{"compound": "CH2-bridged OSG (SiCOH) with CH2 at 25% of the bridging sites (modeled as Si32C16O48H32)", "system": "reaction Si-O + HBr → Si-Br + H-O of one molecule with one Si-O bond, for one representative 1.6 Å Si–O bond, attacked Si coordinated by 4 O, leaving O by 2 Si, Si–O–Si angle 158°", "method": "PBE0-D3(BJ) on r2SCAN+rVV10 geometries", "remark": "the same calculation in r2SCAN+rVV10 missed its lab check on reaction energies; the glass is a bond-switching model; the attacked bond doesn't fully break", "reaction energy (from the free gas and the empty glass, negative if favourable) [eV]": 1.14}
{"compound": "amorphous In-Ga-Zn oxide (In:Ga:Zn = 1:1:2)", "system": "In atom (with a share of the trapped electrons; neighbours O at 2.13, 2.18, 2.22 and 2.25 Å; nearest metal Ga at 2.86 Å; 1.76 Å from the defect) at an O vacancy (charge 0; the missing O was bonded to 1 In, 1 Ga and 1 Zn; nearest metals Ga at 1.4 Å, In at 1.8 Å, Zn at 2.4 Å, Zn at 3.2 Å and Zn at 3.3 Å)", "method": "HSE06 ΔSCF on r2SCAN geometries", "remark": "not checked against measurements; a learned potential made the glass", "core-level In 3d binding-energy shift (relative to its element's mean in the defect-free film) [eV]": -0.15}
{"compound": "the gas-phase dissociative electron attachment e⁻ + Nb(O)Me → NbO⁻ + CH3", "method": "r2SCAN-D4//ωB97X-D3(BJ)", "remark": "not checked against measurements", "thermochemical threshold energy at 0 K [eV]": 1.58}
{"compound": "P21/c-phase Hf0.5Zr0.5O2 doped with yttrium (6.25% of cations), with oxygen vacancies on 1.56% of oxygen sites for charge compensation and on another 1.56% without compensation", "system": "fully relaxed, single Hf15Zr15Y2O62 SQS", "method": "DFT (r2SCAN)", "remark": "not checked against measurements", "shortest edge of the pseudocubic cell [Å]": 5.159, "middle edge of the pseudocubic cell [Å]": 5.212, "longest edge of the pseudocubic cell [Å]": 5.328}
{"compound": "amorphous In-Ga-Zn oxide (In:Ga:Zn = 3:1:2)", "system": "O atom (bonded to 2 Ga and 2 Zn; 3.18 Å from the defect) at an O vacancy (charge +2; the missing O was bonded to 2 In and 1 Ga; nearest metals Ga at 2.4 Å, In at 2.6 Å, Ga at 3.2 Å, In at 3.3 Å and Zn at 3.4 Å)", "method": "DFT (r2SCAN)", "remark": "such values missed their lab check; a learned potential made the glass", "quadrupole coupling C_Q of ¹⁷O [MHz]": -2.87, "field-gradient asymmetry η": 0.86}
{"compound": "S substituting for Si at the (111) twin boundary in MnP-type NiSi", "system": "substituting for Si 1.6 Å from the boundary plane, one solute atom per 1.14 nm²", "method": "DFT (r2SCAN)", "remark": "not checked against measurements", "segregation energy from a substitutional site in bulk NiSi (negative if bound) [eV]": -0.48}
{"compound": "gas-phase dissociation InMePh → InMe + Ph", "method": "B2GP-PLYP-D3(BJ)//ωB97X-D3(BJ)", "remark": "not checked against measurements", "bond dissociation energy at 0 K [eV]": 1.58}
{"compound": "HfSiO4", "space_group": "I41/amd", "system": "vacancy of Si, net spin 2 μB at charge -2 and 1 μB at charge -3", "method": "DFT (r2SCAN)", "remark": "one charge is never the lowest (negative U); the spin is unsure; the carrier changes its orbital on the way; the carrier moves to other atoms on the way, and a lower barrier may exist; such barriers missed their lab check, and real ones can be far lower", "Marcus capture barrier (electron capture at charge -2) [eV]": 2.13}
{"compound": "Mo", "space_group": "Im-3m, No. 229", "system": "cleavage through a sheet of S on Mo sites in the (110) plane, S areal density 3.56 nm⁻², i.e. 1 per 4 in-plane primitive cells, uncharged cell, interlayer spacing 2.23 Å at the cut", "method": "PBEsol on rescaled r2SCAN geometries", "remark": "not checked against measurements", "change in the rigid work of separation per S atom (from the pure crystal's) [eV]": -2.02, "peak traction (in rigid separation, estimated at r2SCAN's peak opening) [GPa]": 32.6, "relative change in the peak traction (from the pure crystal's, estimated at r2SCAN's peak opening) [%]": -19.4}
{"compound": "breithauptite (NiSb)", "space_group": "P63/mmc", "system": "r2SCAN structure", "method": "LAK", "ballistic conductance per area (across the (0001) plane) [×10¹⁵ S/m²]": 0.763, "ballistic conductance per area (across the (10-10) plane) [×10¹⁵ S/m²]": 0.724, "ballistic conductance per area (across the (11-20) plane) [×10¹⁵ S/m²]": 0.726, "ballistic conductance per area (across the (10-11) plane) [×10¹⁵ S/m²]": 0.703}
{"compound": "8-cation-layer brookite TiO2(010) slab in vacuum", "system": "indexed with a = 9.2 Å, b = 5.4 Å, c = 5.1 Å, no adsorbates", "method": "r2SCAN+rVV10", "remark": "the same calculation in HSE06 missed its lab check; the k-mesh can miss a band edge", "ionisation energy (from the bulk band edge, mean of both faces) [eV]": 7.45}
{"compound": "amorphous MoO3 with 4.1 OH per nm² (a model of molybdenum's native oxide)", "system": "reaction O-H* + hexyne → O-(hexyne·H)* (hexyne = 3-hexyne), 1.46 nm² cell", "method": "r2SCAN+rVV10", "remark": "one patch of a glass that a learned potential made", "H-C distance at the transition state (a bond that the reaction forms) [Å]": 1.10, "C-O distance at the transition state (a bond that the reaction forms) [Å]": 2.24, "O-H distance at the transition state (a bond that the reaction breaks) [Å]": 1.97, "lower bound on the transition state's imaginary frequency [cm-1]": 133, "zero-point correction to the transition-state energy (relative to the separated reactants) [eV]": 0.01}
{"compound": "pristine Cu(111)", "system": "inhibitor layer of trimethylamine (bound by NMe3 → C3H8N* + ½ H2), 1.48 nm² supercell", "method": "optB88-vdW//r2SCAN+rVV10", "remark": "r2SCAN+rVV10 missed its lab check on layers' densities and losses; the full layer is unfavourable at 200 °C and 100 Pa; this layer may not form", "saturation coverage (until sites run out or further molecules gain over 0.5 eV less than the first) [molecules per nm²]": 2.7}
{"compound": "OH-terminated α-cristobalite SiO2(101) with 4.9 single Si-OH groups per nm²", "system": "band of the O-H stretch of OH bonded to Si (the lower in wavenumber of 2 such; one mode per cell) at the reacting site before the step O-SiH2I* + H2O → O-SiH2(OH)* + HI (earlier: SiH2I2 binds at O-H and loses I as HI), cell area 1.6 nm²", "method": "DFT-PBEsol", "remark": "such values missed their lab check in r2SCAN+rVV10", "harmonic wavenumber [cm-1]": 3508}
{"compound": "gaseous GeH3(NEt2)", "system": "name: (diethylamino)germane", "method": "B2GP-PLYP-D3(BJ)//ωB97X-D3(BJ)", "remark": "not checked against measurements", "vertical ionization energy [eV]": 8.04, "adiabatic ionization energy [eV]": 7.50}
{"compound": "Al(CH3)3 adsorbed on the Al-terminated Al3Ti(110) surface", "method": "RPBE//rev-vdW-DF2", "remark": "the same calculation in rev-vdW-DF2 missed its lab check; some starts fell apart, so it may be short-lived", "adsorption energy (negative if bound) [eV]": -0.05, "formation energy (against Al(s), CH4(g) and H2(g)) [eV]": 2.06}
{"compound": "the reaction H2O* + I* → HI* + OH* on Si-terminated tetragonal WSi2(112)", "method": "harmonic transition-state theory on rev-vdW-DF2", "remark": "this method missed its lab check on barriers", "log10 of the backward rate constant in s⁻¹ (300 °C, per site at unit coverages)": 12.9}
{"compound": "gas-phase dissociative ionization e⁻ + AlCl(OEt) → Al(OEt) + Cl⁺ + 2 e⁻", "method": "CCSD(T)//ωB97X-D3(BJ)", "remark": "not checked against measurements", "thermochemical threshold energy at 0 K [eV]": 15.84}
{"compound": "Rh", "space_group": "Fm-3m, No. 225", "system": "free-standing 1.14 nm thick (100) film, 6-atomic-layer film with current flowing along [011] at 300 K", "method": "DFT (r2SCAN)", "remark": "not checked against measurements", "ballistic conductance per width [G₀/nm]": 27.2, "ballistic conductance per cross-sectional area [×10¹⁵ S/m²]": 1.84, "ratio to the bulk's ballistic conductance per area": 0.797, "ratio to the bulk's conductivity (at the same constant relaxation time)": 0.617}
{"compound": "amorphous In-Zn-O with In:Zn = 1:1", "system": "O atom (neighbours Zn at 1.87 Å (which has 4 O), Zn at 1.91 Å (4 O), In at 2.00 Å (5 O)), quenched sample no. 1, free of defects, convolved with a 1 eV broadening function, energies calibrated on the observed peak of ZnO", "method": "LAK with a full core hole on r2SCAN geometries", "remark": "such values missed their lab check; a learned potential made the glass", "onset of the O K-edge absorption (where the cross-section reaches 0.25 Mb) [eV]": 531.32, "centroid of the O K-edge absorption (over 528 to 548 eV) [eV]": 538.55, "peak energy of the O K-edge absorption (1st of 4 peaks) [eV]": 535.2, "peak energy of the O K-edge absorption (2nd of 4 peaks) [eV]": 537.8, "peak energy of the O K-edge absorption (3rd of 4 peaks) [eV]": 540.5, "peak energy of the O K-edge absorption (4th of 4 peaks) [eV]": 545.1}
{"compound": "gaseous MnO2F⁻", "system": "quartet, anion of: fluorodioxomanganese", "method": "B2GP-PLYP-D3(BJ)//ωB97X-D3(BJ)", "remark": "a ground state's spin is unsure; spin-contaminated", "electronic energy of the doublet relative to the quartet [eV]": -0.70}
{"compound": "Sn2La", "space_group": "Cmmm, No. 65", "system": "DFT-r2SCAN optimised structure, a0 < c0 < b0", "method": "HSE06 + Boltzmann transport with a constant mean free path", "remark": "the same calculation in r2SCAN missed its lab check", "ordinary weak-field Hall coefficient at 295 K (negative if electron-like) (field along a) [×10⁻¹⁰ m³/C]": 8.40, "ordinary weak-field Hall coefficient at 295 K (negative if electron-like) (field along b) [×10⁻¹⁰ m³/C]": -5.22, "ordinary weak-field Hall coefficient at 295 K (negative if electron-like) (field along c) [×10⁻¹⁰ m³/C]": 3.56, "ordinary weak-field Hall coefficient at 295 K (negative if electron-like) (averaged over directions) [×10⁻¹⁰ m³/C]": 2.25}
{"compound": "SiCl2F(a) → SiCl2(a) + F(a) on the Si-terminated (110) face of Mo3Si", "method": "RPBE//rev-vdW-DF2", "remark": "not checked against measurements", "reaction energy (each species adsorbed separately) [eV]": 0.25}
{"compound": "ZrO2 in the tetragonal P42/nmc phase with 6.25% tin substitution on the cation sublattice", "system": "fully relaxed, single Zr30Sn2O64 SQS", "method": "r2SCAN+rVV10", "mean Bader charge of Sn [e]": 2.58, "mean Bader charge of Zr [e]": 2.70, "mean Bader charge of O [e]": -1.34}